Crystal, Symmetry, Theory, Result
ZrBeB₄, #65, r²SCAN, D_calc 4.59 g/cc; E_compound − E_competing phases 68 meV per atom; cohesion energy 6.23 eV/atom; density of states at the Fermi energy 0.15 per eV per atom
Mn2SnO4, Imma, r²SCAN+U, D_calc 5.51 g/cc; E_compound − E_competing phases -11 meV per atom
CsKPt, P63/mmc, r²SCAN+rVV10, average volume per atom 32.5 A^3/atom
AgAsP₂S₆, #163, HSE, calculated min. direct gap 2.37 eV
Rb₄LiFe₂O₈, #31, r²SCAN+U, D_calc 3.76 g/cc; E_compound − E_competing phases 64 meV per atom
Ba₂LuPaO₆, #225, r²SCAN, average volume per atom 16.6 A^3/atom
Ti₂Nb₃, #12, GGA-PBE, average volume per atom 17.7 A^3/atom
Cs4Pb2Sn3, P21, r²SCAN, E_f -0.34 eV/atom